DFT results

| Compound | Symmetry | Case | Method | Remark | Highest optical phonon frequency at Γ [cm^-1] |
|---|---|---|---|---|---|
| indium aluminum antimonide (In3Al4Sb7) | R3m | - | PBEsol | without LO-TO splitting | 318 |
| gamma-iron disilicide | - | +2.4% biaxial strain in the (001) plane | r2SCAN | without LO-TO splitting | 336 |
| ordered In0.75Al0.25As0.5Sb0.5 | Pmm2 | - | PET-OMAD-S (machine-learned potential) | without LO-TO splitting | 317 |
| tin bismuth sulfide (SnBi4S7) | P-3m1 | - | r²SCAN+rVV10 | without LO-TO splitting | 266 |